{"formula": "NiCuIn", "sg": "No. 74", "xc": "SevenNet-0 (machine-learned potential)", "arithmetic mean of the Voigt and Reuss shear moduli [GPa]": 37.99, "isotropic Young's modulus in the Voigt–Reuss–Hill (VRH) scheme [GPa]": 102.0, "isotropic Poisson ratio (VRH)": 0.342, "aggregate compressional wave velocity VP [km s⁻¹]": 4.484, "transverse acoustic velocity vT in polycrystalline form [km s⁻¹]": 2.198, "Debye temperature from elastic wave velocities [K]": 287.6}
{"formula": "Rh₄Sn₇Pb", "sg": "No. 215", "xc": "PBEsol", "arithmetic mean of the Voigt and Reuss shear moduli [GPa]": 34.48, "isotropic Young's modulus in the Voigt–Reuss–Hill (VRH) scheme [GPa]": 93.75, "ω_max(Γ) of the simulation cell [cm-1]": 185.5, "ΔH_mix relative to RhSn₂ (Fm3̄m) and RhPb₂ (Fm3̄m) [meV per atom]": 6.024, "isotropic Poisson ratio (VRH)": 0.359, "aggregate compressional wave velocity VP [km s⁻¹]": 4.091}
{"formula": "Ni3CuAl2", "sg": "P3m1", "xc": "EAM (force field)", "remark": "doubtful: it relaxed to a cell whose proportions differ from the given one's by over 8%", "arithmetic mean of the Voigt and Reuss shear moduli [GPa]": 36.36, "isotropic Young's modulus in the Voigt–Reuss–Hill (VRH) scheme [GPa]": 95.47, "C11 [GPa]": 129.6, "C12 [GPa]": 66.35, "C13 [GPa]": 50.33, "C33 [GPa]": 173.8}
{"formula": "ordered MoOBr₀.₅Cl₃.₅", "sg": "No. 1", "xc": "SevenNet-0+D3(BJ) (machine-learned potential)", "arithmetic mean of the Voigt and Reuss shear moduli [GPa]": 14.81, "isotropic Young's modulus in the Voigt–Reuss–Hill (VRH) scheme [GPa]": 38.78, "ω_max(Γ) of the simulation cell [cm-1]": 775.6, "isotropic Poisson ratio (VRH)": 0.310}
{"formula": "CaMoAsO₆", "sg": "No. 149", "xc": "PET-OMat-S (machine-learned potential)", "arithmetic mean of the Voigt and Reuss shear moduli [GPa]": 32.73, "isotropic Young's modulus in the Voigt–Reuss–Hill (VRH) scheme [GPa]": 88.78, "C11 [GPa]": 213.8, "C12 [GPa]": 155.7, "C13 [GPa]": 49.07, "C33 [GPa]": 107.5}
{"formula": "CuAs₃O₈", "sg": "No. 12", "xc": "SevenNet-0 (machine-learned potential)", "remark": "doubtful: the cell is unstable against strain in DFT", "arithmetic mean of the Voigt and Reuss shear moduli [GPa]": 16.66, "isotropic Young's modulus in the Voigt–Reuss–Hill (VRH) scheme [GPa]": 44.03, "isotropic Poisson ratio (VRH)": 0.322, "aggregate compressional wave velocity VP [km s⁻¹]": 3.960, "transverse acoustic velocity vT in polycrystalline form [km s⁻¹]": 2.031, "Debye temperature from elastic wave velocities [K]": 279.3}
{"formula": "MgGa2Te4", "sg": "I-4", "xc": "PBEsol", "arithmetic mean of the Voigt and Reuss shear moduli [GPa]": 15.59, "isotropic Young's modulus in the Voigt–Reuss–Hill (VRH) scheme [GPa]": 39.60, "C11 [GPa]": 40.96, "C12 [GPa]": 17.22, "C13 [GPa]": 25.16, "C33 [GPa]": 44.75}
{"formula": "Ti₂PtAl₃", "sg": "No. 166", "xc": "HSE06", "arithmetic mean of the Voigt and Reuss shear moduli [GPa]": 101.7, "isotropic Young's modulus in the Voigt–Reuss–Hill (VRH) scheme [GPa]": 249.4, "C11 [GPa]": 265.9, "C12 [GPa]": 70.20, "C13 [GPa]": 93.42, "C33 [GPa]": 331.2}
{"formula": "Sc4Ti4Si3Ge", "sg": "I4mm", "xc": "PET-OMat-S (machine-learned potential)", "arithmetic mean of the Voigt and Reuss shear moduli [GPa]": 50.91, "isotropic Young's modulus in the Voigt–Reuss–Hill (VRH) scheme [GPa]": 129.8, "ω_max(Γ) of the simulation cell [cm-1]": 325.3, "ΔH_mix relative to ScTiSi (P4/nmm) and ScTiGe (P4/nmm) [meV per atom]": 0.395, "isotropic Poisson ratio (VRH)": 0.274, "aggregate compressional wave velocity VP [km s⁻¹]": 6.401}
{"formula": "LuSc3O6", "sg": "R3", "xc": "PBEsol", "arithmetic mean of the Voigt and Reuss shear moduli [GPa]": 80.83, "isotropic Young's modulus in the Voigt–Reuss–Hill (VRH) scheme [GPa]": 210.6, "C11 [GPa]": 315.2, "C12 [GPa]": 155.5, "C13 [GPa]": 113.0}
{"formula": "MgCdZn5Se7", "sg": "R3m", "xc": "MACE-MPA-0 (machine-learned potential)", "arithmetic mean of the Voigt and Reuss shear moduli [GPa]": 21.01, "isotropic Young's modulus in the Voigt–Reuss–Hill (VRH) scheme [GPa]": 55.51, "C11 [GPa]": 86.06, "C12 [GPa]": 36.72, "C13 [GPa]": 30.61, "C33 [GPa]": 97.45}
{"formula": "Pt2Pd2CoNi3", "sg": "C2/m", "xc": "PET-OMat-S (machine-learned potential)", "arithmetic mean of the Voigt and Reuss shear moduli [GPa]": 81.92, "isotropic Young's modulus in the Voigt–Reuss–Hill (VRH) scheme [GPa]": 213.8, "ω_max(Γ) of the simulation cell [cm-1]": 255.2, "isotropic Poisson ratio (VRH)": 0.305, "aggregate compressional wave velocity VP [km s⁻¹]": 4.716, "transverse acoustic velocity vT in polycrystalline form [km s⁻¹]": 2.499}
{"formula": "ordered Zn₀.₅Hg₀.₅Se₀.₂₅Te₀.₇₅", "sg": "No. 25", "xc": "LDA", "arithmetic mean of the Voigt and Reuss shear moduli [GPa]": 19.34, "isotropic Young's modulus in the Voigt–Reuss–Hill (VRH) scheme [GPa]": 51.75, "ω_max(Γ) of the simulation cell [cm-1]": 189.7, "isotropic Poisson ratio (VRH)": 0.338, "aggregate compressional wave velocity VP [km s⁻¹]": 3.309, "transverse acoustic velocity vT in polycrystalline form [km s⁻¹]": 1.637}
{"formula": "NbAgCu₄", "sg": "No. 216", "xc": "SevenNet-0 (machine-learned potential)", "arithmetic mean of the Voigt and Reuss shear moduli [GPa]": 45.11, "isotropic Young's modulus in the Voigt–Reuss–Hill (VRH) scheme [GPa]": 122.9, "C11 [GPa]": 194.6, "C12 [GPa]": 125.8, "C44 [GPa]": 54.04, "isotropic Poisson ratio (VRH)": 0.362}
{"formula": "V₅Co", "sg": "No. 123", "xc": "PET-OMat-S (machine-learned potential)", "arithmetic mean of the Voigt and Reuss shear moduli [GPa]": 41.53, "isotropic Young's modulus in the Voigt–Reuss–Hill (VRH) scheme [GPa]": 115.8, "C11 [GPa]": 249.8, "C12 [GPa]": 161.9, "C13 [GPa]": 130.3, "C33 [GPa]": 285.5}
{"formula": "La2ScGe2", "sg": "Immm", "xc": "PET-OMAD-S (machine-learned potential)", "arithmetic mean of the Voigt and Reuss shear moduli [GPa]": 44.52, "isotropic Young's modulus in the Voigt–Reuss–Hill (VRH) scheme [GPa]": 108.9, "isotropic Poisson ratio (VRH)": 0.224, "aggregate compressional wave velocity VP [km s⁻¹]": 4.539, "transverse acoustic velocity vT in polycrystalline form [km s⁻¹]": 2.708, "Debye temperature from elastic wave velocities [K]": 302.8}
{"formula": "YSc2In2N5", "sg": "R-3m", "xc": "PET-OMAD-S+D3(BJ) (machine-learned potential)", "arithmetic mean of the Voigt and Reuss shear moduli [GPa]": 108.0, "isotropic Young's modulus in the Voigt–Reuss–Hill (VRH) scheme [GPa]": 272.4, "C11 [GPa]": 360.6, "C12 [GPa]": 117.7, "C13 [GPa]": 104.5, "C33 [GPa]": 335.7}
{"formula": "TiSi₄TaC₆", "sg": "No. 156", "xc": "PBEsol", "arithmetic mean of the Voigt and Reuss shear moduli [GPa]": 99.82, "isotropic Young's modulus in the Voigt–Reuss–Hill (VRH) scheme [GPa]": 257.6, "C11 [GPa]": 398.0, "C12 [GPa]": 116.3, "C13 [GPa]": 100.8, "C33 [GPa]": 410.8}
{"formula": "BaGa₂Se₄", "sg": "No. 87", "xc": "MACE-MPA-0 (machine-learned potential)", "arithmetic mean of the Voigt and Reuss shear moduli [GPa]": 6.64, "isotropic Young's modulus in the Voigt–Reuss–Hill (VRH) scheme [GPa]": 17.91, "C11 [GPa]": 34.25, "C12 [GPa]": 14.31, "C13 [GPa]": 5.61, "C33 [GPa]": 60.21}
{"formula": "Ir3Ga2Al", "sg": "P4/mmm", "xc": "PET-OMAD-S (machine-learned potential)", "arithmetic mean of the Voigt and Reuss shear moduli [GPa]": 83.15, "isotropic Young's modulus in the Voigt–Reuss–Hill (VRH) scheme [GPa]": 221.9, "C11 [GPa]": 305.9, "C12 [GPa]": 181.9, "C13 [GPa]": 182.9, "C33 [GPa]": 305.1}
{"formula": "Li2BeGeSe4", "sg": "I-4", "xc": "PET-OMAD-S (machine-learned potential)", "arithmetic mean of the Voigt and Reuss shear moduli [GPa]": 16.00, "isotropic Young's modulus in the Voigt–Reuss–Hill (VRH) scheme [GPa]": 42.36, "C11 [GPa]": 58.31, "C12 [GPa]": 24.45, "C13 [GPa]": 36.48, "C33 [GPa]": 50.36}
{"formula": "ordered Ba₀.₅Sr₀.₅ZnSi₀.₅Ge₀.₅", "sg": "No. 156", "xc": "PET-MAD-S 1.6 (machine-learned potential)", "arithmetic mean of the Voigt and Reuss shear moduli [GPa]": 38.36, "isotropic Young's modulus in the Voigt–Reuss–Hill (VRH) scheme [GPa]": 91.73, "C11 [GPa]": 114.0, "C12 [GPa]": 19.08, "C13 [GPa]": 27.99, "C33 [GPa]": 78.15}
{"formula": "ordered Sn₀.₁₂₅Si₀.₈₇₅", "sg": "No. 38", "xc": "PET-OMAD-S (machine-learned potential)", "arithmetic mean of the Voigt and Reuss shear moduli [GPa]": 41.40, "isotropic Young's modulus in the Voigt–Reuss–Hill (VRH) scheme [GPa]": 105.7, "isotropic Poisson ratio (VRH)": 0.277, "HV (empirical estimate) [GPa]": 6.252, "aggregate compressional wave velocity VP [km s⁻¹]": 6.649, "transverse acoustic velocity vT in polycrystalline form [km s⁻¹]": 3.696}
{"formula": "BiAlTe₃", "sg": "No. 11", "xc": "PET-OMAD-S (machine-learned potential)", "arithmetic mean of the Voigt and Reuss shear moduli [GPa]": 16.25, "isotropic Young's modulus in the Voigt–Reuss–Hill (VRH) scheme [GPa]": 41.75, "isotropic Poisson ratio (VRH)": 0.285, "aggregate compressional wave velocity VP [km s⁻¹]": 2.843, "transverse acoustic velocity vT in polycrystalline form [km s⁻¹]": 1.559, "Debye temperature from elastic wave velocities [K]": 165.2}
{"formula": "Cs₅H₃F₂", "sg": "No. 12", "xc": "PET-MAD-S 1.6 (machine-learned potential)", "arithmetic mean of the Voigt and Reuss shear moduli [GPa]": 8.84, "isotropic Young's modulus in the Voigt–Reuss–Hill (VRH) scheme [GPa]": 21.88, "isotropic Poisson ratio (VRH)": 0.238, "aggregate compressional wave velocity VP [km s⁻¹]": 2.554, "transverse acoustic velocity vT in polycrystalline form [km s⁻¹]": 1.497, "Debye temperature from elastic wave velocities [K]": 159.6}
{"formula": "MgNbNi2", "sg": "P4/mmm", "xc": "HSE06", "arithmetic mean of the Voigt and Reuss shear moduli [GPa]": 59.76, "isotropic Young's modulus in the Voigt–Reuss–Hill (VRH) scheme [GPa]": 156.3, "C11 [GPa]": 198.0, "C12 [GPa]": 108.1, "C13 [GPa]": 101.4, "C33 [GPa]": 200.1}
{"formula": "Rb₃LaF₆", "sg": "No. 12", "xc": "PBEsol", "arithmetic mean of the Voigt and Reuss shear moduli [GPa]": 9.63, "isotropic Young's modulus in the Voigt–Reuss–Hill (VRH) scheme [GPa]": 25.78, "isotropic Poisson ratio (VRH)": 0.338, "aggregate compressional wave velocity VP [km s⁻¹]": 3.234, "transverse acoustic velocity vT in polycrystalline form [km s⁻¹]": 1.599}
{"formula": "Na2SrAsF", "sg": "P4/mmm", "xc": "PET-MAD-S 1.6 (machine-learned potential)", "arithmetic mean of the Voigt and Reuss shear moduli [GPa]": 33.50, "isotropic Young's modulus in the Voigt–Reuss–Hill (VRH) scheme [GPa]": 79.76, "C11 [GPa]": 101.3, "C12 [GPa]": 18.68, "C13 [GPa]": 16.22, "C33 [GPa]": 83.78}
{"formula": "YCdCu", "sg": "No. 107", "xc": "PET-OMAD-S (machine-learned potential)", "arithmetic mean of the Voigt and Reuss shear moduli [GPa]": 22.62, "isotropic Young's modulus in the Voigt–Reuss–Hill (VRH) scheme [GPa]": 61.24, "C11 [GPa]": 88.10, "C12 [GPa]": 51.91, "C13 [GPa]": 67.41, "C33 [GPa]": 80.76}
{"formula": "Al4P2AsSb", "sg": "P3m1", "xc": "GFN1-xTB (tight binding)", "arithmetic mean of the Voigt and Reuss shear moduli [GPa]": 22.56, "isotropic Young's modulus in the Voigt–Reuss–Hill (VRH) scheme [GPa]": 61.09, "C11 [GPa]": 105.0, "C12 [GPa]": 63.83, "C13 [GPa]": 38.23, "C33 [GPa]": 136.4}
{"formula": "La₃Cd₂Sn₂", "sg": "No. 71", "xc": "MACE-MPA-0 (machine-learned potential)", "arithmetic mean of the Voigt and Reuss shear moduli [GPa]": 20.73, "isotropic Young's modulus in the Voigt–Reuss–Hill (VRH) scheme [GPa]": 54.02, "ω_max(Γ) of the simulation cell [cm-1]": 166.4, "isotropic Poisson ratio (VRH)": 0.303, "aggregate compressional wave velocity VP [km s⁻¹]": 3.309, "transverse acoustic velocity vT in polycrystalline form [km s⁻¹]": 1.759}
{"formula": "NiCuAs", "sg": "P4/nmm", "xc": "SevenNet-l3i5 (machine-learned potential)", "remark": "doubtful: it relaxed to a cell whose proportions differ from the given one's by over 8%", "arithmetic mean of the Voigt and Reuss shear moduli [GPa]": 23.41, "isotropic Young's modulus in the Voigt–Reuss–Hill (VRH) scheme [GPa]": 66.35, "C11 [GPa]": 159.0, "C12 [GPa]": 87.19, "C13 [GPa]": 129.7, "C33 [GPa]": 284.9}